First-principles data

Compound & System & Theory & Remark & C_Q (e²qQ/h) of ²H [MHz] & Quadrupole asymmetry parameter η \\
\hline
amorphous In-Ga-Zn oxide (In:Ga:Zn = 1:3:6) & H atom (neighbours Zn at 1.64 Å (which has 3 O), Zn at 1.75 Å (3 O); nearest O at 2.68 and 2.70 Å) at an O vacancy holding one H (charge +1; as H on metal; the missing O was bonded to 1 Ga and 3 Zn; nearest metals Zn at 1.6 Å, Ga at 2.3 Å, Zn at 2.5 Å, Ga at 3.0 Å and Zn at 3.2 Å) & HSE06 on r2SCAN geometries & such values missed their lab check, which had only other elements; a learned potential made the glass; the sign means little, as η is near 1 & 0.044 & 0.91 \\
amorphous In-Ga oxide (In:Ga = 1:5) & H atom (of a hydroxyl; nearest O at 1.040 and 1.42 Å; its O has Ga at 1.87 Å (which has 5 O), In at 2.19 Å (6 O)) at interstitial H (charge +1; as a hydroxyl; nearest metals Ga at 2.3 Å, Ga at 2.5 Å, In at 2.5 Å, Ga at 2.6 Å and Ga at 3.0 Å) & LAK on r2SCAN geometries & such values missed their lab check, which had only other elements; a learned potential made the glass & 0.111 & 0.10 \\
amorphous In-Ga-Zn oxide (In:Ga:Zn = 5:1:6) & H atom (neighbours Zn at 1.74 Å (which has 3 O), Zn at 1.75 Å (3 O), Zn at 1.91 Å (3 O); nearest O at 2.73 and 2.82 Å) at an O vacancy holding one H (charge +1; as H on metal; the missing O was bonded to 4 Zn; nearest metals Zn at 1.9 Å, Zn at 1.9 Å, Zn at 1.9 Å, Zn at 2.2 Å and Ga at 3.4 Å) & r2SCAN & such values missed their lab check, which had only other elements; a learned potential made the glass & -0.043 & 0.55 \\
a-In-Ga-O (cation ratio In:Ga = 1:2) & H atom (neighbours Ga at 1.53 Å (which has 3 O), Ga at 1.89 Å (4 O); nearest O at 2.31 and 2.39 Å) at interstitial H (charge -1; as H on metal; nearest metals Ga at 1.5 Å, Ga at 1.9 Å, Ga at 2.8 Å, In at 3.0 Å and Ga at 3.1 Å) & r2SCAN & such values missed their lab check, which had only other elements; a learned potential made the glass; usually not the lowest form at this charge & 0.095 & 0.22 \\
a-In-Zn-O (cation ratio In:Zn = 1:3) & H atom (neighbours Zn at 1.75 Å (which has 3 O), Zn at 1.78 Å (3 O), Zn at 2.18 Å (3 O); nearest O at 2.90 and 2.92 Å) at an O vacancy holding one H (charge +1; as H on metal; the missing O was bonded to 4 Zn; nearest metals Zn at 1.9 Å, Zn at 2.0 Å, Zn at 2.1 Å, Zn at 2.7 Å and Zn at 3.4 Å) & HSE06 on r2SCAN geometries & such values missed their lab check, which had only other elements; a learned potential made the glass; the sign means little, as η is near 1 & 0.034 & 0.95 \\
a-In-Zn-O (cation ratio In:Zn = 2:1) & H atom (of a hydroxyl; nearest O at 0.986 and 1.79 Å; its O has In at 2.17 Å (which has 6 O), In at 2.23 Å (6 O)) at interstitial H (charge -1; as a hydroxyl; nearest metals Zn at 2.5 Å, In at 2.6 Å, In at 2.6 Å, Zn at 2.7 Å and In at 2.9 Å) & LAK on r2SCAN geometries & such values missed their lab check, which had only other elements; a learned potential made the glass; it may ionize in a larger cell; metals trap two of the electrons, and in HSE06 such forms are almost never as stable as charge +1; includes a lasting rearrangement of the glass & 0.227 & 0.05 \\
a-InGaZnO (In:Ga:Zn = 3:2:1) & H atom (of a hydroxyl; nearest O at 0.972 and 2.31 Å; its O has Ga at 1.91 Å (which has 4 O), In at 2.34 Å (6 O)) at an O vacancy holding two H (charge +2; as one H on metal and a hydroxyl; the missing O was bonded to 2 In and 1 Ga; nearest metals In at 2.0 Å, In at 2.1 Å, Ga at 2.8 Å, Ga at 3.0 Å and Ga at 3.4 Å) & LAK on r2SCAN geometries & such values missed their lab check, which had only other elements; a learned potential made the glass & 0.283 & 0.06 \\
a-InGaZnO (In:Ga:Zn = 2:1:3) & H atom (neighbours In at 1.95 Å (which has 5 O), In at 1.99 Å (5 O); nearest O at 2.78 and 2.80 Å) at an O vacancy holding two H (charge +2; as one H on metal and a hydroxyl; the missing O was bonded to 2 In and 2 Zn; nearest metals In at 2.1 Å, In at 2.2 Å, Zn at 2.6 Å, Zn at 3.1 Å and Zn at 3.2 Å) & r2SCAN & such values missed their lab check, which had only other elements; a learned potential made the glass; the sign means little, as η is near 1 & -0.028 & 0.90 \\
amorphous In-Ga-Zn oxide (In:Ga:Zn = 4:1:1) & H atom (neighbours Zn at 1.73 Å (which has 3 O), In at 1.92 Å (5 O); nearest O at 2.58 and 2.60 Å) at interstitial H (charge -1; as H on metal; nearest metals Zn at 1.7 Å, In at 1.9 Å, In at 3.1 Å, Zn at 3.2 Å and In at 3.2 Å) & r2SCAN & such values missed their lab check, which had only other elements; a learned potential made the glass; usually not the lowest form at this charge & 0.050 & 0.35 \\
a-In-Ga-O (cation ratio In:Ga = 1:1) & H atom (of a hydroxyl; nearest O at 0.995 and 1.54 Å; its O has In at 2.11 Å (which has 5 O), In at 2.18 Å (5 O), In at 2.27 Å (6 O)) at interstitial H (charge -1; as a hydroxyl; nearest metals Ga at 2.3 Å, Ga at 2.6 Å, In at 2.6 Å, Ga at 2.7 Å and In at 2.7 Å) & HSE06 on r2SCAN geometries & such values missed their lab check, which had only other elements; a learned potential made the glass; metals trap two of the electrons, and in HSE06 such forms are almost never as stable as charge +1; includes a lasting rearrangement of the glass & 0.193 & 0.07 \\
a-Ga-Zn-O (cation ratio Ga:Zn = 2:1) & H atom (neighbours Ga at 1.52 Å (which has 3 O); nearest O at 2.58 and 2.83 Å; H at 2.05 Å) at an O vacancy holding two H (charge 0; as two H on metals; the missing O was bonded to 3 Ga; nearest metals Ga at 1.8 Å, Ga at 2.1 Å, Ga at 2.2 Å, Zn at 3.4 Å and Ga at 3.5 Å) & r2SCAN & such values missed their lab check, which had only other elements; a learned potential made the glass & 0.085 & 0.04 \\
a-In-Ga-O (cation ratio In:Ga = 3:1) & H atom (of a hydroxyl; nearest O at 1.017 and 1.50 Å; its O has In at 2.20 Å (which has 5 O), In at 2.24 Å (6 O), In at 2.27 Å (6 O)) at an O vacancy holding two H (charge +2; as one H on metal and a hydroxyl; the missing O was bonded to 4 In; nearest metals In at 2.2 Å, In at 2.2 Å, In at 2.2 Å, In at 2.7 Å and In at 3.8 Å) & r2SCAN & such values missed their lab check, which had only other elements; a learned potential made the glass & 0.153 & 0.13 \\
a-In-Zn-O (cation ratio In:Zn = 1:5) & H atom (neighbours Zn at 1.76 Å (which has 2 O), Zn at 1.78 Å (4 O), Zn at 2.12 Å (4 O); nearest O at 2.55 and 2.62 Å) at an O vacancy with one H 2.7 Å away (charge -1; as H on metal; the missing O was bonded to 4 Zn; the metals nearest to the vacant site are Zn at 1.6 Å, Zn at 1.7 Å, Zn at 1.7 Å, Zn at 2.8 Å and Zn at 3.1 Å) & LAK on r2SCAN geometries & such values missed their lab check, which had only other elements; a learned potential made the glass; metals trap two of the electrons, and in HSE06 such forms are almost never as stable as charge +1 & -0.037 & 0.49 \\
Ga$_2$O$_3$ in the amorphous state & H atom (of a hydroxyl; nearest O at 0.966 and 2.57 Å; its O has Ga at 1.96 Å (which has 5 O), Ga at 1.97 Å (6 O), Ga at 2.33 Å (5 O)) at interstitial H (charge -1; as a hydroxyl; nearest metals Ga at 2.5 Å, Ga at 2.6 Å, Ga at 2.9 Å, Ga at 3.2 Å and Ga at 3.2 Å) & HSE06 on r2SCAN geometries & such values missed their lab check, which had only other elements; a learned potential made the glass; it may ionize in a larger cell; metals trap two of the electrons & 0.297 & 0.04 \\
a-InGaZnO (In:Ga:Zn = 10:1:1) & H atom (of a hydroxyl; nearest O at 0.976 and 2.02 Å; its O has In at 2.20 Å (which has 4 O), Zn at 2.30 Å (5 O), In at 2.37 Å (6 O)) at interstitial H (charge -1; as a hydroxyl; nearest metals Ga at 2.7 Å, Zn at 2.7 Å, In at 2.8 Å, In at 3.0 Å and In at 3.2 Å) & r2SCAN & such values missed their lab check, which had only other elements; a learned potential made the glass; it may ionize in a larger cell; metals trap two of the electrons, and in HSE06 such forms are almost never as stable as charge +1; includes a lasting rearrangement of the glass & 0.265 & 0.02 \\
a-InGaZnO (In:Ga:Zn = 1:4:1) & H atom (of a hydroxyl; nearest O at 0.983 and 1.90 Å; its O has Ga at 2.03 Å (which has 5 O), Ga at 2.06 Å (5 O), In at 2.49 Å (5 O)) at interstitial H (charge -1; as a hydroxyl; nearest metals Ga at 2.4 Å, Ga at 2.5 Å, Ga at 2.6 Å, Ga at 3.0 Å and In at 3.1 Å) & LAK on r2SCAN geometries & such values missed their lab check, which had only other elements; a learned potential made the glass; metals trap two of the electrons, and in HSE06 such forms are almost never as stable as charge +1 & 0.236 & 0.06 \\